compound; case; theory; remark; axial ⁹¹Zr hyperfine coupling b (A∥ = a + 2b) [MHz]
monoclinic ZrO2; N-for-O substitution (N_O), charge +2, spin 1/2, on the O site with 3 Zr at a mean 2.09 Å, about C1 symmetry, nucleus: Zr with 6 O at 2.06 to 2.27 Å and 1 N at 2.26 Å, 2.26 Å from the atom with the most spin; HSE06; the isotropic part lacks core polarization; 0.69